DFT results

formula & system & method & remark & result \\
\hline
Mo(110) (clean surface) & surface Mo atom (bonded to 10 Mo, and to N of the adsorbate; 0.1 Å above the adsorbate-free surface's top heavy atom; one of 3 alike) beside reacted Ta(NMe2)5 (split into C8H24N4Ta (on Mo) and C2H6N (on Mo)), coverage 0.89 per nm² & RPBE ΔSCF on r2SCAN+rVV10 geometries & its lab check passed, but had no case like this; other products may be lower & Mo 3d5/2 core-level binding energy (CLBE, Fermi-level reference, aligned to one measured peak) 227.72 eV; Mo 3d5/2 binding energy shift relative to the substrate peak -0.18 eV \\
bare β-Mo$_{2}$N (001) surface & surface Mo atom (bonded to 2 N; 0.4 Å below the surface's top heavy atom; one of 8 alike) & RPBE ΔSCF on r2SCAN+rVV10 geometries & its lab check passed, but had no case like this; its calibration, in a metal, may not carry over & Mo 3d5/2 core-level binding energy (CLBE, Fermi-level reference, aligned to one measured peak) 228.05 eV \\